Calculated properties

compound & symmetry & method & remark & result \\
\hline
Ga3Al2P2As3 & C2 & PET-OMat-S+D3(BJ) (machine-learned potential) & - & modulus of rigidity (Hill average) 43.15 GPa; VRH-averaged elastic modulus E 108.7 GPa; Poisson's ratio from the Hill-averaged bulk and shear moduli 0.259; empirical Vickers hardness estimate 6.516 GPa \\
BaCuSi & P213 & PET-MAD-S 1.6 (machine-learned potential) & - & modulus of rigidity (Hill average) 25.70 GPa; VRH-averaged elastic modulus E 67.06 GPa; elastic constant C11 87.71 GPa; elastic constant C12 42.05 GPa; elastic constant C44 27.81 GPa; Poisson's ratio from the Hill-averaged bulk and shear moduli 0.305 \\
Fe4NiPt3 & I4/mmm & MACE-MPA-0 (machine-learned potential) & - & modulus of rigidity (Hill average) 85.28 GPa; VRH-averaged elastic modulus E 224.3 GPa; frequency of the highest optical mode at Γ in the computed cell 240.2 cm-1; energy of mixing ΔE_mix (reference states: FePt and FeNi, both in space group P4/mmm) 5.924 meV atom⁻¹; Poisson's ratio from the Hill-averaged bulk and shear moduli 0.315; longitudinal wave velocity of the polycrystalline aggregate 4.869 km/s \\
AuCoF6 & P-1 & rVV10 & - & modulus of rigidity (Hill average) 14.39 GPa; VRH-averaged elastic modulus E 37.17 GPa; largest local spin magnetic moment μ_spin 2.870 Bohr magnetons; Poisson's ratio from the Hill-averaged bulk and shear moduli 0.291 \\
Hf3Ti4C7 & R-3m & PET-MAD-S 1.6 (machine-learned potential) & - & modulus of rigidity (Hill average) 178.3 GPa; VRH-averaged elastic modulus E 424.0 GPa; elastic constant C11 468.8 GPa; elastic constant C12 115.6 GPa; elastic constant C13 107.1 GPa; elastic constant C33 447.3 GPa \\
BaSrNb4O12 & P2/m & SevenNet-0 (machine-learned potential) & - & modulus of rigidity (Hill average) 46.07 GPa; VRH-averaged elastic modulus E 119.8 GPa; frequency of the highest optical mode at Γ in the computed cell 831.2 cm-1; Poisson's ratio from the Hill-averaged bulk and shear moduli 0.300; longitudinal wave velocity of the polycrystalline aggregate 5.627 km/s; v_t (polycrystal) 3.005 km/s \\
In3SeF7 & P3m1 & PET-MAD-S 1.6+D3(BJ) (machine-learned potential) & - & modulus of rigidity (Hill average) 7.82 GPa; VRH-averaged elastic modulus E 20.70 GPa; elastic constant C11 74.97 GPa; elastic constant C12 27.84 GPa; elastic constant C13 3.03 GPa; elastic constant C33 15.83 GPa \\
CuAg3O4 & Fmmm & SevenNet-0 (machine-learned potential) & - & modulus of rigidity (Hill average) 12.68 GPa; VRH-averaged elastic modulus E 36.45 GPa; frequency of the highest optical mode at Γ in the computed cell 479.8 cm-1; energy of mixing ΔE_mix (reference states: AgO and CuO, both in space group P42/mmc) -13.40 meV atom⁻¹; Poisson's ratio from the Hill-averaged bulk and shear moduli 0.438; longitudinal wave velocity of the polycrystalline aggregate 4.171 km/s \\
Ba3Sr3Sn2Te8 & Pm & PET-OMAD-S (machine-learned potential) & - & modulus of rigidity (Hill average) 16.74 GPa; VRH-averaged elastic modulus E 42.72 GPa; frequency of the highest optical mode at Γ in the computed cell 138.1 cm-1; energy of mixing ΔE_mix (reference states: Ba3SnTe4 and Sr3SnTe4, both in space group Pmm2) 15.83 meV atom⁻¹; Poisson's ratio from the Hill-averaged bulk and shear moduli 0.276; longitudinal wave velocity of the polycrystalline aggregate 3.187 km/s \\
Cr2Hf2C3 & R3m & SevenNet-l3i5 (machine-learned potential) & doubtful: it relaxed to a cell whose proportions differ from the given one's by over 8% & modulus of rigidity (Hill average) 89.09 GPa; VRH-averaged elastic modulus E 236.2 GPa; elastic constant C11 390.1 GPa; elastic constant C12 212.6 GPa; elastic constant C13 169.4 GPa; elastic constant C33 239.9 GPa \\
Cu3S2Cl2 & I2_13 & MACE-MPA-0 (machine-learned potential) & - & modulus of rigidity (Hill average) 11.70 GPa; VRH-averaged elastic modulus E 32.31 GPa; elastic constant C11 54.17 GPa; elastic constant C12 40.45 GPa; elastic constant C44 16.73 GPa; frequency of the highest optical mode at Γ in the computed cell 334.3 cm-1 \\
Fe6IrPtAl8 & I4/mmm & MACE-MPA-0 (machine-learned potential) & - & modulus of rigidity (Hill average) 96.22 GPa; VRH-averaged elastic modulus E 243.2 GPa; frequency of the highest optical mode at Γ in the computed cell 359.5 cm-1; energy of mixing ΔE_mix (reference states: Fe3PtAl4 and Fe3IrAl4, both in space group P4/mmm) -0.735 meV atom⁻¹; Poisson's ratio from the Hill-averaged bulk and shear moduli 0.264; longitudinal wave velocity of the polycrystalline aggregate 6.168 km/s \\
Y2Sc4InGaC2 & I4/mmm & GGA-PBEsol & doubtful: differences from other cells or methods may come from unequal k-meshes, smearings or other settings & modulus of rigidity (Hill average) 78.39 GPa; VRH-averaged elastic modulus E 185.5 GPa \\
Sr2NiF6 & P-3m1 & GGA-PBEsol & - & modulus of rigidity (Hill average) 37.94 GPa; VRH-averaged elastic modulus E 99.62 GPa; elastic constant C11 134.6 GPa; elastic constant C12 55.28 GPa; elastic constant C13 69.79 GPa; elastic constant C33 141.2 GPa \\
Sc2CF2 MXene & - & PET-MAD-S 1.6+D3(BJ) (machine-learned potential) & - & modulus of rigidity (Hill average) 58.28 GPa; VRH-averaged elastic modulus E 138.2 GPa; Poisson's ratio from the Hill-averaged bulk and shear moduli 0.186; longitudinal wave velocity of the polycrystalline aggregate 6.338 km/s; v_t (polycrystal) 3.937 km/s; elastic-constant Debye temperature T_D 558.9 K \\
Ca3PClIBr & Pmmm & WC & - & modulus of rigidity (Hill average) 24.46 GPa; VRH-averaged elastic modulus E 60.57 GPa; Poisson's ratio from the Hill-averaged bulk and shear moduli 0.238; longitudinal wave velocity of the polycrystalline aggregate 4.687 km/s; v_t (polycrystal) 2.747 km/s; elastic-constant Debye temperature T_D 295.8 K \\
BaSrSi & Pnma & BLYP & - & modulus of rigidity (Hill average) 13.43 GPa; VRH-averaged elastic modulus E 34.14 GPa; Poisson's ratio from the Hill-averaged bulk and shear moduli 0.271; longitudinal wave velocity of the polycrystalline aggregate 3.410 km/s; v_t (polycrystal) 1.910 km/s; elastic-constant Debye temperature T_D 188.2 K \\
Au5Cu2 & C2/c & PET-OMAD-S (machine-learned potential) & - & modulus of rigidity (Hill average) 29.51 GPa; VRH-averaged elastic modulus E 83.40 GPa; Poisson's ratio from the Hill-averaged bulk and shear moduli 0.413; longitudinal wave velocity of the polycrystalline aggregate 3.422 km/s; v_t (polycrystal) 1.317 km/s; elastic-constant Debye temperature T_D 178.3 K \\
V2MoMn & Pmma & PET-OMat-S (machine-learned potential) & - & modulus of rigidity (Hill average) 82.54 GPa; VRH-averaged elastic modulus E 219.8 GPa; Poisson's ratio from the Hill-averaged bulk and shear moduli 0.331; longitudinal wave velocity of the polycrystalline aggregate 6.425 km/s; v_t (polycrystal) 3.227 km/s; elastic-constant Debye temperature T_D 455.5 K \\
CdZn4S5 & Imm2 & Stillinger-Weber (force field) & - & modulus of rigidity (Hill average) 26.98 GPa; VRH-averaged elastic modulus E 72.38 GPa; Poisson's ratio from the Hill-averaged bulk and shear moduli 0.341; longitudinal wave velocity of the polycrystalline aggregate 5.118 km/s; v_t (polycrystal) 2.512 km/s; elastic-constant Debye temperature T_D 305.6 K \\
Sr2RuH6 & Fm-3m & WC & - & modulus of rigidity (Hill average) 35.26 GPa; VRH-averaged elastic modulus E 86.75 GPa; elastic constant C11 111.9 GPa; elastic constant C12 24.42 GPa; elastic constant C44 30.52 GPa; Poisson's ratio from the Hill-averaged bulk and shear moduli 0.230 \\
CaOBr & C2/m & MACE-MPA-0+D3(BJ) (machine-learned potential) & - & modulus of rigidity (Hill average) 11.03 GPa; VRH-averaged elastic modulus E 28.07 GPa; Poisson's ratio from the Hill-averaged bulk and shear moduli 0.273 \\
TaTi3P4 & C2 & PET-OMat-S (machine-learned potential) & - & modulus of rigidity (Hill average) 77.85 GPa; VRH-averaged elastic modulus E 197.6 GPa; frequency of the highest optical mode at Γ in the computed cell 375.0 cm-1; energy of mixing ΔE_mix (reference states: TiP and TaP, both in space group I41md) -3.702 meV atom⁻¹; Poisson's ratio from the Hill-averaged bulk and shear moduli 0.269; longitudinal wave velocity of the polycrystalline aggregate 6.433 km/s \\
Pd5PtAl2 & I4/mmm & EAM (force field) & - & modulus of rigidity (Hill average) 50.19 GPa; VRH-averaged elastic modulus E 136.1 GPa; frequency of the highest optical mode at Γ in the computed cell 300.5 cm-1; Poisson's ratio from the Hill-averaged bulk and shear moduli 0.356; longitudinal wave velocity of the polycrystalline aggregate 4.549 km/s; v_t (polycrystal) 2.152 km/s \\